Calculated properties

IrBiTe (P2$_{1}$/c) by r2SCAN+rVV10 -> field gradient Vzz (Ir) -6.10 ×10²¹ V/m², field gradient's asymmetry (Ir) 0.75
Sn$_{2}$PtMg$_{2}$ (P-1) by r2SCAN -> field gradient Vzz (Pt) -12.5 ×10²¹ V/m², field gradient's asymmetry (Pt) 0.48
La2AuSi (P21/m) by r2SCAN -> field gradient Vzz (Au) 23.0 ×10²¹ V/m², field gradient's asymmetry (Au) 0.24, quadrupole coupling size (Au) 305 MHz, highest NQR line (Au) 154 MHz
CeSiI (P-3m1) by r2SCAN+rVV10 -> field gradient Vzz (Si) -3.81 ×10²¹ V/m², field gradient's asymmetry (Si) 0.05, field gradient Vzz (I) 4.31 ×10²¹ V/m², field gradient's asymmetry (I) 0.12, quadrupole coupling size (I) 71.8 MHz, highest NQR line (I) 21.5 MHz
SnIr$_{2}$Ba$_{2}$ (C2/c) by r2SCAN -> field gradient Vzz (Ir) 9.58 ×10²¹ V/m², field gradient's asymmetry (Ir) 0.45
SrTiPt (P4/nmm) by r2SCAN -> field gradient Vzz (Pt) -18.7 ×10²¹ V/m², field gradient's asymmetry (Pt) 0.00
AuPtCa$_{4}$ (C2/c) by r2SCAN -> field gradient Vzz (Pt) -13.0 ×10²¹ V/m², field gradient's asymmetry (Pt) 0.56, field gradient Vzz (Au) 7.29 ×10²¹ V/m², field gradient's asymmetry (Au) 0.00, quadrupole coupling size (Au) 96.4 MHz, highest NQR line (Au) 48.2 MHz
ZrNiAu (I4mm) by r2SCAN -> field gradient Vzz (Au) -15.5 ×10²¹ V/m², field gradient's asymmetry (Au) 0.00, quadrupole coupling size (Au) 205 MHz, highest NQR line (Au) 102 MHz
IrFe$_{5}$ (Cmmm) by r2SCAN -> field gradient Vzz (Ir) 3.47 ×10²¹ V/m², field gradient's asymmetry (Ir) 0.30, quadrupole coupling size (Ir) 68.4 MHz, highest NQR line (Ir) 34.7 MHz
CaMgHgF6 (P42nm) by r2SCAN -> field gradient Vzz (Hg) 11.7 ×10²¹ V/m², field gradient's asymmetry (Hg) 0.16, quadrupole coupling size (Hg) 109 MHz, highest NQR line (Hg) 54.9 MHz
Ag5HgSbO6 (P-31c) by r2SCAN -> field gradient Vzz (Hg) 15.9 ×10²¹ V/m², field gradient's asymmetry (Hg) 0.00, quadrupole coupling size (Hg) 149 MHz, highest NQR line (Hg) 74.3 MHz
Sn$_{2}$IrLa$_{2}$ (C2/m) by r2SCAN -> field gradient Vzz (Ir) 31.8 ×10²¹ V/m², field gradient's asymmetry (Ir) 0.41, quadrupole coupling size (Ir) 628 MHz, highest NQR line (Ir) 323 MHz
AuTh$_{3}$C (Cmcm) by r2SCAN -> field gradient Vzz (Au) 24.1 ×10²¹ V/m², field gradient's asymmetry (Au) 0.21, quadrupole coupling size (Au) 318 MHz, highest NQR line (Au) 160 MHz
AuCdFrS$_{2}$ (Cmme) by r2SCAN+rVV10 -> field gradient Vzz (Au) -53.5 ×10²¹ V/m², field gradient's asymmetry (Au) 0.40
ScAuSi (P63mc) by r2SCAN -> field gradient Vzz (Au) 8.04 ×10²¹ V/m², field gradient's asymmetry (Au) 0.00, quadrupole coupling size (Au) 106 MHz, highest NQR line (Au) 53.2 MHz
UHgI$_{4}$ (C2/c) by r2SCAN+rVV10 -> field gradient Vzz (Hg) -5.95 ×10²¹ V/m², field gradient's asymmetry (Hg) 0.78, quadrupole coupling size (Hg) 55.7 MHz, highest NQR line (Hg) 30.5 MHz
IrBrCl$_{6}$ (C2/c) by r2SCAN+rVV10 -> field gradient Vzz (Ir) -15.4 ×10²¹ V/m², field gradient's asymmetry (Ir) 0.87, quadrupole coupling size (Ir) 304 MHz, highest NQR line (Ir) 170 MHz
Pt$_{2}$La$_{5}$Sb (I4/mcm) by r2SCAN -> field gradient Vzz (Pt) 2.93 ×10²¹ V/m², field gradient's asymmetry (Pt) 0.54
ZnPtLaGe$_{2}$ (I-4m2) by r2SCAN -> field gradient Vzz (La) -0.46 ×10²¹ V/m², quadrupole coupling size (La) 2.27 MHz, highest NQR line (La) 0.486 MHz, field gradient Vzz (Pt) -8.16 ×10²¹ V/m², field gradient's asymmetry (Pt) 0.00
LaMgIr4 (F-43m) by r2SCAN -> field gradient Vzz (Ir) -22.0 ×10²¹ V/m², field gradient's asymmetry (Ir) 0.00, quadrupole coupling size (Ir) 435 MHz, highest NQR line (Ir) 218 MHz
Os$_{2}$NaK$_{3}$O$_{8}$ (P-3m1) by r2SCAN -> field gradient Vzz (Os) -4.72 ×10²¹ V/m², field gradient's asymmetry (Os) 0.01
HgAg$_{2}$Cs$_{3}$Cl$_{9}$ (P-3m1) by r2SCAN+rVV10 -> field gradient Vzz (Hg) -0.92 ×10²¹ V/m², field gradient's asymmetry (Hg) 0.00, quadrupole coupling size (Hg) 8.59 MHz, highest NQR line (Hg) 4.30 MHz
W$_{2}$Hg$_{2}$O$_{7}$ (P2/c) by r2SCAN -> field gradient Vzz (Hg) -57.0 ×10²¹ V/m², field gradient's asymmetry (Hg) 0.15, quadrupole coupling size (Hg) 534 MHz, highest NQR line (Hg) 268 MHz, field gradient's asymmetry (W) 0.43
In$_{3}$Ag$_{2}$IrY$_{3}$ (P-62m) by r2SCAN -> field gradient Vzz (Ir) 14.1 ×10²¹ V/m², field gradient's asymmetry (Ir) 0.00, quadrupole coupling size (Ir) 279 MHz, highest NQR line (Ir) 140 MHz